Compound, Symmetry, Case, Method, Remark, Result
yttrium monocarbide, #12, -, r2SCAN+rVV10, -, bulk interlayer spacing 6.06 angstrom; shortest interlayer contact 3.85 angstrom
garnet-type Ca3In2Si3O12, -, calcium vacancy, r2SCAN with HSE06 band edges, further charges may be stable, unpaired-spin count for q = -1 1; unpaired-spin count for q = -2 0.00
B2 VFe (1 0 0), -, "outermost layer Fe, subsurface V", r²SCAN, -, work function Φ 4.0 eV
tetragonal terbium phosphate, -, manganese at the terbium position, r2SCAN with HSE06 band edges, 4f levels left out, charge-state transition level (0/+) referenced to the VBM 0.73 eV; charge-state transition level (0/+) under the CBM 7.14 eV; charge-state transition level (-/0) referenced to the VBM 1.68 eV; charge-state transition level (-/0) under the CBM 6.20 eV; charge-state transition level (4-/-) referenced to the VBM 7.56 eV; charge-state transition level (4-/-) under the CBM 0.32 eV
MgBe2Te3, Cc, Pr on Mg's site, HSE06, further charges may be stable; 4f levels left out, charge-state transition level (0/+) referenced to the VBM 2.04 eV; charge-state transition level (0/+) under the CBM 0.72 eV
ordered Ga0.2Al0.8Sb (0 1 1), #44, "outermost layer a half-occupied layer of Ga, subsurface Sb", r2SCAN+rVV10, -, γ_avg 0.99 J/m2; average isotropic surface stress (positive = tensile) 0.8 N/m
zinc-blende SiGe, F-43m, "B on Si's site next to P on Ge's site, an ordered alloy", HSE06, B_Si–P_Ge(0) can rearrange into a lower defect; B_Si(-1) can rearrange into a lower defect, binding energy of the complex for (B_Si-P_Ge)^0 formed from B_Si^- + P_Ge^+ (positive = bound) 0.32 eV
orthorhombic bismuth selenide, #62, "zirconium at the bismuth position, 4c site (0.01, 0.25, 0.17), most favorable growth conditions for this defect", r2SCAN+rVV10 with HSE06 band edges, -, defect formation energy E^f for a mid-gap Fermi level 0.31 eV